DFT results

Task: estimate the optPBE-vdW result for Zn at the Al position (Zn_Al) (next to 4 P) in Ga2AlNP2 (P3m1, no. 156) (1 in 6).
Answer: calculated HOMO-LUMO gap 0.000 eV